With GGA-PBEsol, we obtain for FeCrB8 [P2/m, no. 10] (remark: doubtful) a density of electronic states g(E) within roughly 0.2 eV on either side of the Fermi level of 0.192 states/eV per atom.

With AM05, we obtain for NbVCSi [R3m, no. 160] a density of electronic states g(E) within roughly 0.2 eV on either side of the Fermi level of 0.896 states/eV per atom and an average Fermi velocity of 3.499 10⁵ m/s.

With GGA-PBE, we obtain for B1 TaC (-2% [111] uniaxial strain) a density of electronic states g(E) within roughly 0.2 eV on either side of the Fermi level of 0.316 states/eV per atom, an average Fermi velocity of 9.434 10⁵ m/s, a strain energy of 5.878 meV/atom and a uniaxial tensile stress (negative in compression) of -8.500 GPa.

With GGA-PBEsol, we obtain for BiMn2SrO6 [I4mm, no. 107] a density of electronic states g(E) within roughly 0.2 eV on either side of the Fermi level of 0.123 states/eV per atom, a DOS spin polarization near EF of 92.28 % and a largest atomic spin magnetic moment of 2.757 μ_B.

With GGA-PBE, we obtain for CuMgPBr [P4/mmm, no. 123] (using the MgCuAsBr cell parameters) a density of electronic states g(E) within roughly 0.2 eV on either side of the Fermi level of 0.674 states/eV per atom and an average Fermi velocity of 3.896 10⁵ m/s.

Calculations on GaNiMn2N [P4/mmm, no. 123] (+5.4% [001]/[100] shear strain) with r²SCAN yield a density of electronic states g(E) within roughly 0.2 eV on either side of the Fermi level of 0.625 states/eV per atom, a DOS spin polarization near EF of -18.33 % and a largest atomic spin magnetic moment of 2.876 μ_B.

With r²SCAN, we obtain for Zn6WHf [P4/mmm, no. 123] a density of electronic states g(E) within roughly 0.2 eV on either side of the Fermi level of 0.263 states/eV per atom.

Calculations on NbWSe2Te2 [P3m1, no. 156] with DFT-LDA yield a density of electronic states g(E) within roughly 0.2 eV on either side of the Fermi level of 0.591 states/eV per atom.